Calculated properties

We ran r²SCAN on a Ga atom (bonded to 4 O; 2.91 Å from the defect) at interstitial H (charge -1; as H on metal; nearest metals Zn at 1.7 Å, In at 1.8 Å, Zn at 2.8 Å, In at 2.8 Å and Ga at 2.9 Å) in amorphous InGaZnO4 (remark: not checked against measurements; a learned potential made the glass; usually not the lowest form at this charge; without the cell's charged background, about 0.2 eV higher per unit of positive charge; with the core hole its sign may differ) and found that its initial-state Ga 1s core-level binding energy shift relative to the Ga average in the defect-free film is 0.04 eV and its initial-state Ga 1s core-level shift (CLS) from the same atom's binding energy in the pristine structure is -0.09 eV.